When the band of the rock of CH3 bonded to Si (the highest in wavenumber of 3 such; 3 modes per cell) at the reacting site after the step N-H* + SiMe3(NMe2) → N-SiMe3* + HNMe2 on GaN(10$\bar{1}$0) fully covered with Ga–NH$_2$ and N–H groups (one adsorbate per top-layer Ga or N) (1.0 nm² cell) is calculated with r2SCAN+rVV10 (remark: the product may have lower forms), the harmonic wave number of the lowest-energy mode in the band is 822 cm⁻¹, the max. harmonic freq. in the band is 841 cm⁻¹, the harmonic IR band position for out-of-plane polarization is 840 cm⁻¹ and the harmonic frequency ω as probed by a surface-parallel IR field is 835 cm⁻¹.
When the F interstitial adjacent to Ga replacing In (F$_{i}$–Ga$_{In}$) in cubic In$_2$O$_3$ (charge 0, spin 1/2, on the In site with 6 O at a mean 2.18 Å, about C1 symmetry, nucleus: In with 6 O at 2.13 to 2.24 Å, 3.47 Å from the atom with the most spin) is calculated with HSE06 (remark: the isotropic part lacks core polarization), the ¹¹⁵In isotropic hyperfine constant is -17.3 MHz and the b(¹¹⁵In) (A∥ = a + 2b) is -0.54 MHz.
We ran r2SCAN-D4/SMD//B3LYP-D4 on scission of the Hf–O linkage in Hf(OH)$_3$–OZr(OH)$_3$ (cluster representing doped or mixed HfO$_2$) by the OH⁻ anion in water (3 further explicit waters, etchant at 1 mol/L, hydrolysis) (remark: this method missed its lab check; the metal has fewer neighbors than in many solids, so may react far more easily than its film; the metal may hold too few waters; ωB97M-V's barriers on metals are below measured ones; forms with a further bridge, which can be much lower, were left out) and found that its activation free energy at 25 °C (largest rise from the reactants or any earlier minimum) is 53.7 kJ mol⁻¹ and its log10 of the per-bond transition state theory rate in s⁻¹ at 25 °C in 1 M etchant is 3.4.
When W replacing In (WIn) in wurtzite InN (charge +3) is calculated with r2SCAN, the W displacement from the ideal lattice site is 0.00 Å.
When the band of the O-H stretch of hydrogen-bonded OH bonded to two Hf (one mode per cell) at the reacting site before the step OH* + MeSO3H → O3SMe* + H2O on hydroxylated m-HfO$_2$($\bar{1}$11) with 2.3 terminal and 2.3 bridging OH groups per nm² (1.3 nm² cell) is calculated with r2SCAN+rVV10 (remark: such values missed their lab check in r2SCAN+rVV10), the harmonic frequency is 3112 cm⁻¹ and the harmonic freq. (deuterated, H → D) is 2270 cm⁻¹.
When a Zn atom (bonded to 5 O; 3.50 Å from the defect) at an O vacancy holding two H (charge +2; as one H on metal and a hydroxyl; the missing O was bonded to 1 In, 1 Ga and 1 Zn; nearest metals Ga at 2.1 Å, Zn at 2.2 Å, In at 2.7 Å, Ga at 2.8 Å and Zn at 3.1 Å) in amorphous In-Ga-Zn-O (In:Ga:Zn = 1:4:1) is calculated with r2SCAN (remark: not checked against measurements; a learned potential made the glass; without the cell's charged background, about 0.2 eV higher per unit of positive charge; with the core hole its sign may differ), the initial-state chemical shift of the Zn 1s binding energy from its mean in the defect-free film is 0.18 eV and the ΔE$_B$(Zn 1s, initial state) with respect to the same site in the defect-free cell is 0.29 eV.
When Sc migration by the vacancy mechanism in IrAl (Pm-3m) (on Ir's site, paired with a vacancy of Ir) is calculated with r2SCAN (remark: this method missed its lab check; the ideal crystal is unstable in this method; may not be converged with the cell's size; an upper bound), the extrinsic diffusion activation energy (fixed vacancy concentration) is 4.75 eV.
When an O atom (of a hydroxyl; neighbours Zn at 1.99 Å (which has 4 O), Zn at 2.14 Å (5 O), In at 2.26 Å (5 O); H at 0.989 Å; 0.99 Å from the defect) at interstitial H (charge -1; as a hydroxyl; nearest metals Zn at 2.5 Å, Zn at 2.6 Å, Zn at 2.6 Å, Zn at 2.6 Å and In at 2.7 Å) in amorphous In-Ga-Zn oxide (In:Ga:Zn = 1:1:2) is calculated with LAK on r2SCAN geometries (remark: such values missed their lab check; a learned potential made the glass; it may ionize in a larger cell; metals trap two of the electrons, and in HSE06 such forms are almost never as stable as charge +1; includes a lasting rearrangement of the glass), the ¹⁷O NMR quadrupolar coupling parameter C_Q is -4.58 MHz and the quadrupole asymmetry parameter η is 0.58.
We ran PBEsol ΔSCF on r2SCAN+rVV10 geometries on a C atom (in a molecule with no bond to the surface; bonded to 3 H and C; one of 3 alike) of intact adsorbed PEt3 on α-cristobalite SiO$_2$(101) slab with single (Q3) silanols at a coverage of 4.9 nm⁻² (coverage 0.61 per nm²) (remark: not checked against measurements) and found that its core-level C 1s binding-energy shift (relative to C bonded to 3 H and C in gaseous PEt3) is -0.21 eV.
We ran optB88-vdW//rev-vdW-DF2 on the reaction Ni(tmeda)Cl2* → Ni(CH3N(CH3)CH2CHN(CH3)CH3)Cl2* + H* on Ni/Si-terminated NiSi(010) (axes b < a < c) (tmeda: tetramethylethylenediamine) (remark: this method puts whole depositions too far uphill) and found that its ΔE$_{rxn}$ (species adsorbed separately) is -0.03 eV.
When Ta replacing Hf adjacent to Al replacing Zr (TaHf–AlZr) in ordered Hf$_{0.5}$Zr$_{0.5}$O$_2$ (Pc, monoclinic) (polar orthorhombic phase, Hf and Zr in alternate (001) planes, charge +1, spin 1/2, about C1 symmetry, nucleus: Al with 6 O at 1.92 to 1.98 Å, part of the defect, 1.96 Å from the atom with the most spin) is calculated with PBEsol on HSE06 geometries (remark: a lower, rearranged state exists), the e²qQ/h of ²⁷Al is 3.17 MHz and the Voronoi spin population of the atom is -0.007 electrons.
We ran r2SCAN on interstitial Hf in amorphous W$_{39}$Si$_{23}$N$_{38}$ (relaxed from the largest voids, mean over sites) (remark: a learned potential made the glass) and found that its Q$_B$(Hf), relaxed site is 2.10 e, its volume of the Bader basin of Hf at its resting site is 12.0 Å^3, its local magnetic moment of Hf in the relaxed position is 0 μ_B and its d$_{NN}$ of Hf at its relaxed site is 2.10 Å.
When a Ga dangling bond (backed by three As) near the interface of HfO2 on GaAs(110) (1.0 Å into the GaAs from interface 1, the upper (110) face of GaAs against HfO2, total charge 0, reaction: Ga• + H2O → Ga-OH + H) is calculated with r2SCAN+rVV10 (remark: one path at one site in one model; the released atom ends up bonded, not free; may include a change elsewhere in the stack; not checked against measurements), the reverse reaction barrier is 1.14 eV.
We ran ωB97X-D3(BJ) on the transition state of the gas-phase silylation MoO2I2 + SiH2Cl2 → MoO2(SiHCl2)I + HI (singlet path) and found that its imaginary frequency magnitude is 253 cm⁻¹, its Mo–H bond length (additional bond between the reactants) is 2.06 Å, its Mo-H Mayer bond order (extra bond between the reactants) is 0.19 and its net Hirshfeld charge on the first reactant moiety is -0.03 e.
We ran r2SCAN+rVV10 on wurtzite GaN co-doped with Ca (8.33% of cation sites) and Nb (4.17% of cation sites) (stress-free, one quasi-random Ga42Ca4Nb2N48 cell) and found that its density is 5.753 g/cc, its effective polar phonon frequency perpendicular to the c axis is 528 cm⁻¹ and its effective polar optical phonon frequency parallel to the c axis is 500 cm⁻¹.
We ran binary-encounter-Bethe (BEB) theory on Hartree-Fock orbitals with an ωB97M-V threshold on gaseous NbF3 (name: niobium trifluoride) (remark: not checked against measurements; a ground state's spin is unsure) and found that its total electron impact ionisation cross-section at 10 eV is 0.0728 Å² and its total electron impact ionisation cross-section at 12 eV is 0.276 Å².
We ran rev-vdW-DF2 on an ordered monolayer of the phosphonic acid C6H7O3P (R-PO(OH)2 → RPO3H* + H*, R = phenyl, H* on a surface anion) on bare β-Ga2O3(010) (4.37 molecules per nm², 3 per cell) (remark: this kind of calculation missed its lab check; such tilts were far too large; protons moved, so the layer isn't quite the equation's product) and found that its average tail tilt angle from the surface normal is 18.7 deg.
When a surface Al atom (bonded to 3 O, and to C and Zn of the adsorbate; level with the adsorbate-free surface's top heavy atom) beside intact adsorbed ZnEt2 on pristine am-Al$_2$O$_3$ surface (coverage 0.90 per nm²) is calculated with PBEsol ΔSCF on r2SCAN+rVV10 geometries (remark: its lab check passed, but had no case like this; one small patch, and a learned potential made the glass; its calibration, in a metal, may not carry over; at best metastable, as a reacted form is lower; a bond of the surface opens), the Al 2p3/2 binding energy (referenced to the vacuum level of the adsorbate-free surface, calibrated to one measured line) is 78.62 eV.
When a Ga atom (neighbours O at 1.83, 1.84 and 1.88 Å; H at 1.60 Å; nearest metal Ga at 3.10 Å; 1.6 Å from the defect) at an O vacancy holding one H (charge 0; as H on metal; the missing O was bonded to 2 In and 2 Ga; nearest metals Ga at 1.9 Å, Ga at 2.1 Å, In at 2.2 Å, In at 2.6 Å and Ga at 3.4 Å) in amorphous ternary oxide containing indium and gallium in a mole ratio of 2 to 1 is calculated with LAK on r2SCAN geometries (remark: not checked against measurements; a learned potential made the glass; the structure isn't a minimum in HSE06; it may ionize in a larger cell; the isotropic part lacks core polarization; this form is never the stable one in HSE06), the isotropic hyperfine parameter for ⁶⁹Ga is 358 MHz, the ⁶⁹Ga hyperfine tensor eigenvalue closest to zero is 342 MHz, the intermediate-magnitude ⁶⁹Ga A-tensor principal component is 342 MHz and the ⁶⁹Ga hyperfine principal value (largest in magnitude) is 388 MHz.
When the surface reaction CH$_3$OH_ads → CH$_3$O_ads + H_ads on Mo(321) with 6.3 × 10¹⁴ cm⁻² of preadsorbed I (1.11 nm² cell) is calculated with r2SCAN+rVV10//rev-vdW-DF2 (remark: the same calculation in rev-vdW-DF2 missed its lab check on clean surfaces' barriers; the layer rearranges into a higher form than its reference, and a lower one may exist), the transition-state energy relative to the adsorbed reactant is 0.44 eV, the activation energy of the reverse reaction from the separately adsorbed products is 1.84 eV and the transition-state energy relative to that on the clean surface, both referenced to the gas phase is 0.41 eV.
When the gas-phase dissociative ionization e⁻ + LaCl3(PMe3) → LaCl3 + PMe3⁺ + 2 e⁻ is calculated with ωB97M-V//ωB97X-D3(BJ) (remark: not checked against measurements), the 0 K thermochemical threshold energy is 9.02 eV.
When an O atom (bonded to 3 In at 2.11 to 2.17 Å) in amorphous In-Ga-Zn-O (In:Ga:Zn = 10:1:1) (defect-free, quenched sample 7) is calculated with LAK on r2SCAN geometries (remark: such values missed their lab check; a learned potential made the glass; the sign means little, as η is near 1), the ¹⁷O NMR quadrupolar coupling parameter C_Q is -1.85 MHz.
We ran r2SCAN on HSE06 geometries on a substitutional Co dopant (CoC) in cubic diamond (C) (charge -2, spin 3/2, about Td symmetry, nucleus: Co with 4 C at 1.78 Å, part of the defect and with the most spin) (remark: transition-metal guests' couplings missed their lab check; the orbital term is left out, and may be large; in a test radical the isotropic part was over 25% off the all-electron value) and found that its ⁵⁹Co Fermi contact coupling constant is -39.4 MHz and its axial hyperfine interaction constant b for Co-59 (A∥ = a + 2b) is 0.00 MHz.
We ran r2SCAN on Si replacing Ti (SiTi) in TiTaN$_2$ (I4$_1$/amd, tetragonal) (an ordered alloy) and found that its Si Bader charge is 3.06 e, its Si magnetic moment is 0 μ_B, its relaxation volume ΔV$_{rel}$ is -1.6 Å^3 and its closest Si-N contact is 1.89 Å.